DFT results

DFT-r2SCAN gives Au₂Ag₂In (space group C2/m) an electron-phonon coupling constant λ of 0.360 and an electrons' mean free path at 300 K of 15.53 nm.
DFT-r2SCAN predicts that BaCaCuAg (space group Amm2) has an electron-phonon coupling constant λ of 0.334 and an electrons' mean free path at 300 K of 7.261 nm.
DFT-r2SCAN gives TiTaNb₆ (space group Amm2) (same cell size and shape as TiTaW₆) an electron-phonon coupling constant λ of 1.389 and an electrons' mean free path at 300 K of 1.930 nm.
DFT-r2SCAN gives CaLaPdAu (space group F4̄3m) an electron-phonon coupling constant λ of 0.502 and an electrons' mean free path at 300 K of 5.484 nm.
DFT-PBEsol predicts that PdGe₂ (space group Pnnm) has an electron-phonon coupling constant λ of 0.446 and an electrons' mean free path at 300 K of 7.652 nm.
DFT-r2SCAN predicts that TaTiN₂ (space group Cmc2₁) has an electron-phonon coupling constant λ of 0.527 and an electrons' mean free path at 300 K of 3.054 nm.
DFT-r2SCAN gives V₆WSn (space group Pm3̄) (same cell size and shape as V₆WGe) an electron-phonon coupling constant λ of 0.403 and an electrons' mean free path at 300 K of 3.082 nm.
DFT-r2SCAN predicts that ScHfZr₂ (space group Cmmm) has an electron-phonon coupling constant λ of 1.497 and an electrons' mean free path at 300 K of 1.521 nm.
DFT-PBEsol predicts that Ru₂PtNi (space group Cmmm) (biaxially strained by +2.4% in the (100) plane, cell otherwise fixed) has an electron-phonon coupling constant λ of 0.740 and an electrons' mean free path at 300 K of 2.687 nm.
DFT-r2SCAN gives CaAu₂ (space group Imma) an electron-phonon coupling constant λ of 0.324 and an electrons' mean free path at 300 K of 12.80 nm.
DFT-r2SCAN gives LaYGaSn (space group Amm2) (same cell size and shape as LaYGaAl) an electron-phonon coupling constant λ of 0.420 and an electrons' mean free path at 300 K of 3.349 nm.
DFT-r2SCAN gives Pt (space group Fm-3m) (+1% biaxial strain in the (110) plane, other dimensions held) an electron-phonon coupling constant λ of 0.757 and an electrons' mean free path at 300 K of 4.573 nm. In experiments on unstrained Pt (Fm-3m), the electron–phonon coupling constant is 0.6 (empirical, from tunnelling, Tc and specific heat).